orthorhombic ZrTi₃N₄ (space group #65) / r2SCAN / energy width ΔE of the transparent range above the lowest plasmon resonance 0.00 eV / photon-energy span of the hyperbolic band 0.00 eV / metric chroma (C*) 49 / lightness index L* 88.9 / a* value -6 / b* color value (+ yellow, − blue) 49
TiOF (space group Pmmn) / r2SCAN / energy width ΔE of the transparent range above the lowest plasmon resonance 0.21 eV / photon-energy span of the hyperbolic band 1.41 eV / metric chroma (C*) 55 / lightness index L* 81 / a* value -25 / b* color value (+ yellow, − blue) 49
Zr7N8 (space group P-1) / r2SCAN / energy width ΔE of the transparent range above the lowest plasmon resonance 0.00 eV / photon-energy span of the hyperbolic band 0.00 eV / metric chroma (C*) 44 / lightness index L* 68 / a* value 22 / b* color value (+ yellow, − blue) 38
hexagonal aluminum diboride (space group #191) / r2SCAN / energy width ΔE of the transparent range above the lowest plasmon resonance 0.70 eV / photon-energy span of the hyperbolic band 0.17 eV / metric chroma (C*) 14 / lightness index L* 81 / a* value 5 / b* color value (+ yellow, − blue) 13.1
orthorhombic SrMgN (space group #63) / r2SCAN / energy width ΔE of the transparent range above the lowest plasmon resonance 0.42 eV / photon-energy span of the hyperbolic band 0.83 eV / metric chroma (C*) 19 / lightness index L* 42 / a* value -17 / b* color value (+ yellow, − blue) -9
cubic GaNb₃N₄ (space group #221) / r2SCAN / energy width ΔE of the transparent range above the lowest plasmon resonance 0.00 eV / metric chroma (C*) 13 / lightness index L* 94 / a* value -3 / b* color value (+ yellow, − blue) 13 / lowest principal plasma energy 6.10 eV
monoclinic SrCaAg (space group #14) / r2SCAN / energy width ΔE of the transparent range above the lowest plasmon resonance 0.00 eV / photon-energy span of the hyperbolic band 0.00 eV / metric chroma (C*) 7 / lightness index L* 88 / a* value -1 / b* color value (+ yellow, − blue) 7
monoclinic Sr₂Y₃Te₆ (space group #12) / r2SCAN+rVV10 / energy width ΔE of the transparent range above the lowest plasmon resonance 1.46 eV / photon-energy span of the hyperbolic band 0.04 eV / metric chroma (C*) 13 / lightness index L* 56 / a* value -1 / b* color value (+ yellow, − blue) -13
orthorhombic Y₃Bi₂Te (space group #71) / r2SCAN+rVV10 / energy width ΔE of the transparent range above the lowest plasmon resonance 0.01 eV / photon-energy span of the hyperbolic band 0.00 eV / metric chroma (C*) 2 / lightness index L* 67 / a* value -1 / b* color value (+ yellow, − blue) -2
monoclinic La₄GeAsTe₂ (space group #10) / r2SCAN / energy width ΔE of the transparent range above the lowest plasmon resonance 0.12 eV / photon-energy span of the hyperbolic band 0.00 eV / metric chroma (C*) 5 / lightness index L* 61 / a* value -3 / b* color value (+ yellow, − blue) -5
cubic yttrium dodecaboride (space group #225) / r2SCAN / energy width ΔE of the transparent range above the lowest plasmon resonance 0.00 eV / photon-energy span of the hyperbolic band 0.00 eV / metric chroma (C*) 5 / lightness index L* 64 / a* value -2 / b* color value (+ yellow, − blue) -5
rhombohedral La₂ON (space group #166) / r2SCAN / energy width ΔE of the transparent range above the lowest plasmon resonance 0.75 eV / photon-energy span of the hyperbolic band 0.00 eV / metric chroma (C*) 72 / lightness index L* 47 / a* value 70 / b* color value (+ yellow, − blue) 16
cubic CdAl₅O₈ (space group #216) / r2SCAN / energy width ΔE of the transparent range above the lowest plasmon resonance 5.04 eV / photon-energy span of the hyperbolic band 0.00 eV / metric chroma (C*) 12 / lightness index L* 15 / a* value 6 / b* color value (+ yellow, − blue) -10
HfSeI (space group Pmmn) / r2SCAN / energy width ΔE of the transparent range above the lowest plasmon resonance 0.08 eV / photon-energy span of the hyperbolic band 1.58 eV / metric chroma (C*) 10 / lightness index L* 56 / a* value -4 / b* color value (+ yellow, − blue) -9
orthorhombic NaCd₄O₅ (space group #71) / r2SCAN+rVV10 / energy width ΔE of the transparent range above the lowest plasmon resonance 1.05 eV / photon-energy span of the hyperbolic band 0.00 eV / metric chroma (C*) 16 / lightness index L* 33 / a* value -4 / b* color value (+ yellow, − blue) -15
rhombohedral Sc₂AsTe (space group #166) / r2SCAN / energy width ΔE of the transparent range above the lowest plasmon resonance 0.00 eV / photon-energy span of the hyperbolic band 0.36 eV / metric chroma (C*) 1 / lightness index L* 63 / a* value 0.00 / b* color value (+ yellow, − blue) -1
Sc4Se3S (space group Cmmm) / r2SCAN / energy width ΔE of the transparent range above the lowest plasmon resonance 0.00 eV / photon-energy span of the hyperbolic band 0.00 eV / metric chroma (C*) 52 / lightness index L* 75 / a* value -4 / b* color value (+ yellow, − blue) 52
tetragonal In₄As₃Te (space group #121) / r2SCAN+rVV10 / energy width ΔE of the transparent range above the lowest plasmon resonance 0.87 eV / photon-energy span of the hyperbolic band 0.00 eV / metric chroma (C*) 9 / lightness index L* 62 / a* value -4 / b* color value (+ yellow, − blue) -8
hexagonal CsLa₃Te₄ (space group #194) / r2SCAN+rVV10 / energy width ΔE of the transparent range above the lowest plasmon resonance 0.04 eV / photon-energy span of the hyperbolic band 0.43 eV / metric chroma (C*) 8 / lightness index L* 49 / a* value 2 / b* color value (+ yellow, − blue) -8
ZnSc4N3 (space group P63/mmc) / r2SCAN / energy width ΔE of the transparent range above the lowest plasmon resonance 0.00 eV / photon-energy span of the hyperbolic band 0.00 eV / metric chroma (C*) 5 / lightness index L* 55 / a* value 0.00 / b* color value (+ yellow, − blue) -5
hexagonal SrNi₂Si (space group #194) / r2SCAN+rVV10 / energy width ΔE of the transparent range above the lowest plasmon resonance 0.00 eV / photon-energy span of the hyperbolic band 0.94 eV / metric chroma (C*) 2 / lightness index L* 75 / a* value -2 / b* color value (+ yellow, − blue) 0.0
monoclinic Sc₅SiSe₅ (space group #8) / r2SCAN / energy width ΔE of the transparent range above the lowest plasmon resonance 0.12 eV / photon-energy span of the hyperbolic band 0.00 eV / metric chroma (C*) 5 / lightness index L* 63.5 / a* value -2 / b* color value (+ yellow, − blue) 4
monoclinic Pr₃Nd₂Te₆ (space group #12) / r2SCAN / energy width ΔE of the transparent range above the lowest plasmon resonance 0.31 eV / photon-energy span of the hyperbolic band 0.00 eV / metric chroma (C*) 9 / lightness index L* 52 / a* value -3 / b* color value (+ yellow, − blue) -8
cubic Bi₁₂SbO₂₀ (space group #197) / r2SCAN / energy width ΔE of the transparent range above the lowest plasmon resonance 0.19 eV / photon-energy span of the hyperbolic band 0.00 eV / metric chroma (C*) 6 / lightness index L* 47 / a* value -1 / b* color value (+ yellow, − blue) -6